Within HSE06 hybrid DFT, boron at the molybdenum position (BMo) in 3R-MoS$_2$ (R3m) (remark: not checked against measurements) is found to have a PL band width W(300 K) for electron capture by the 0 state of 0.17 eV. Antimony at the gallium position (SbGa) in cubic GaAs was studied in HSE06 hybrid DFT, where its FWHM at 300 K of the luminescence from hole capture by a centre of charge +1 equals 0.29 eV. Interstitial W in α-AlF3 (R-3c) was studied in DD-RSH-CAM (remark: a lower state may be missing; this method missed its lab check on levels), where its PL band width W(300 K) for electron capture by the +3 state equals 1.03 eV. Arsenic at the boron position (AsB) in zinc-blende BN was studied in DD-RSH-CAM, where its FWHM at 300 K of the luminescence from hole capture by a centre of charge +1 equals 0.91 eV. Within DD-RSH-CAM, rhodium at the silicon position (RhSi) in zinc-blende SiC (remark: a lower state may be missing) is found to have a FWHM at 300 K of the luminescence from hole capture by a centre of charge 0 of 0.38 eV. A silicon interstitial defect (Si$_{\mathrm{i}}$) in ordered Sc$_{0.125}$Al$_{0.875}$N (Cm) (atomically ordered alloy) was studied in DD-RSH-CAM (remark: a lower state may be missing; the guest may have taken a host atom's site; a charge may not be stable; this method missed its lab check on levels), where its FWHM at 300 K of the luminescence from hole capture by a centre of charge +3 equals 0.65 eV. Within DD-RSH-CAM, Nb on Ga's site in β-Ga2O3 (C2/m) (on the 4i site with 6 O neighbours at a mean 2.00 Å) (remark: a lower state may be missing) is found to have a FWHM at 300 K of the luminescence from hole capture by a centre of charge +1 of 0.74 eV. Within DD-RSH-CAM, ruthenium at the aluminum position (RuAl) in alpha-Al$_2$O$_3$ is found to have a FWHM at 300 K of the luminescence from hole capture by a centre of charge -1 of 0.79 eV. Gallium at the yttrium position (GaY) in YAl$_3$N$_4$ (Cm) (atomically ordered alloy) was studied in DD-RSH-CAM, where its PL band width W(300 K) for electron capture by the +1 state equals 0.63 eV. Chromium at the aluminum position (CrAl) in cubic AlSb was studied in HSE06 hybrid DFT (remark: this method missed its lab check on levels), where its PL band width W(300 K) for electron capture by the 0 state equals 0.21 eV. Zirconium at the aluminum position (ZrAl) in zinc-blende AlP was studied in DD-RSH-CAM (remark: this method missed its lab check on levels), where its FWHM at 300 K of the luminescence from hole capture by a centre of charge 0 equals 0.23 eV. Within DD-RSH-CAM, a ruthenium interstitial defect (Ru$_{\mathrm{i}}$) in B-Ta$_2$O$_5$ (C2/c) (remark: a lower state may be missing; this method missed its lab check on levels) is found to have a FWHM at 300 K of the luminescence from hole capture by a centre of charge +2 of 0.68 eV. Within HSE06 hybrid DFT, Ba on Ga's site in wurtzite GaN (P63mc) (remark: not checked against measurements) is found to have a PL band width W(300 K) for electron capture by the 0 state of 0.50 eV. Phosphorus at the carbon position (PC) in Si$_2$CN$_4$ (Aea2) was studied in DD-RSH-CAM (remark: this method missed its lab check on levels), where its PL band width W(300 K) for electron capture by the 0 state equals 0.75 eV. Within DD-RSH-CAM, a ruthenium interstitial defect (Ru$_{\mathrm{i}}$) in hafnon (HfSiO$_4$) (remark: a lower state may be missing; this method missed its lab check on levels) is found to have a FWHM at 300 K of the luminescence from hole capture by a centre of charge +1 of 0.88 eV. Erbium at the hafnium position (ErHf) in ordered Hf$_{0.5}$Zr$_{0.5}$O$_2$ (Cmmm) was studied in DD-RSH-CAM (remark: a lower state may be missing; this method missed its lab check on levels), where its PL band width W(300 K) for electron capture by the 0 state equals 0.76 eV. Within HSE06 hybrid DFT, Pt on Zn's site in ZnInGaO4 (R3m) is found to have a PL band width W(300 K) for electron capture by the +2 state of 0.67 eV. Interstitial H in C (Fd-3m) was studied in DD-RSH-CAM (remark: not checked against measurements), where its PL band width W(300 K) for electron capture by the +1 state equals 0.88 eV. Ruthenium at the hafnium position (RuHf) in m-HfO$_2$ was studied in DD-RSH-CAM, where its PL band width W(300 K) for electron capture by the 0 state equals 0.67 eV. Within HSE06 hybrid DFT, antimony at the aluminum position (SbAl) in CuAu-ordered Ga$_{0.5}$Al$_{0.5}$As (P$\bar{4}$m2) (atomically ordered alloy) is found to have a FWHM at 300 K of the luminescence from hole capture by a centre of charge +1 of 0.27 eV. Within DD-RSH-CAM, Sn on P's site in zinc-blende InP (F-43m) (remark: a charge may not be stable; this method missed its lab check on levels) is found to have a PL band width W(300 K) for electron capture by the 0 state of 0.27 eV. Fe on Al's site in In3AlAs4 (P-43m) (an ordered alloy) was studied in DD-RSH-CAM (remark: this method missed its lab check on levels), where its PL band width W(300 K) for electron capture by the 0 state equals 0.21 eV. Within HSE06 hybrid DFT, zirconium at the yttrium position (ZrY) in trigonal YOF (remark: this method missed its lab check on levels) is found to have a FWHM at 300 K of the luminescence from hole capture by a centre of charge 0 of 0.74 eV. Within HSE06 hybrid DFT, Ge on Te's site in ZnTe (F-43m) is found to have a PL band width W(300 K) for electron capture by the -1 state of 0.33 eV. Within DD-RSH-CAM, tin at the germanium position (SnGe) in alpha-quartz GeO$_2$ is found to have a PL band width W(300 K) for electron capture by the +1 state of 0.85 eV. Within DD-RSH-CAM, lanthanum at the lithium position (LaLi) in ferroelectric LiTaO$_3$ (R3c) is found to have a FWHM at 300 K of the luminescence from hole capture by a centre of charge +1 of 0.67 eV. C on N's site in α-Si3N4 (P31c) (on the 2a site with 3 Si neighbours at a mean 1.73 Å) was studied in HSE06 hybrid DFT (remark: not checked against measurements), where its PL band width W(300 K) for electron capture by the 0 state equals 0.72 eV. Within HSE06 hybrid DFT, zirconium at the zinc position (ZrZn) in sphalerite ZnSe is found to have a FWHM at 300 K of the luminescence from hole capture by a centre of charge +1 of 0.32 eV. Carbon at the aluminum position (CAl) in cubic AlAs was studied in HSE06 hybrid DFT (remark: this method missed its lab check on levels), where its FWHM at 300 K of the luminescence from hole capture by a centre of charge 0 equals 0.27 eV. Within DD-RSH-CAM, phosphorus at the oxygen position (PO) in B1 MgO (remark: this method missed its lab check on levels) is found to have a FWHM at 300 K of the luminescence from hole capture by a centre of charge -1 of 0.71 eV. Within HSE06 hybrid DFT, sodium at the calcium position (NaCa) in α-CaF$_2$ (remark: a lower state may be missing; not checked against measurements) is found to have a PL band width W(300 K) for electron capture by the 0 state of 1.15 eV. Titanium at the aluminum position (TiAl) in Al$_7$BN$_8$ (Cm) (chemically ordered alloy, 4b site, 4 N neighbors, mean bond length 1.90 Å) was studied in DD-RSH-CAM (remark: this method missed its lab check on levels), where its FWHM at 300 K of the luminescence from hole capture by a centre of charge 0 equals 0.71 eV.